Calculated properties

hybrid DFT (HSE06) gives Ga2Si2O7 [C2/m, No. 12] a formation energy of -2.4 eV/atom.
DFT (LDA) gives PbCd5Ti7O20 [P1] a volume of 11 Å³/atom.